α-cristobalite SiO2(101) surface with 4.9 single silanol groups per nm², band of the torsion of OH bonded to Hf (mixed with the motion of the slab's own bonds; one mode per cell) at the reacting site after the step O-Hf(C5H5)2Cl* + H2O → O-Hf(C5H5)2(OH)* + HCl (earlier: HfCp2Cl2 binds at O-H and loses Cl as HCl), 1.6 nm² cell / PBEsol (remark: not checked against measurements; another conformer than in r2SCAN+rVV10; the product may have lower forms; less sure, as it couples to atoms that were held; rough, from few k-points) / IR intensity per cell summed over both in-plane directions: 10 km/mol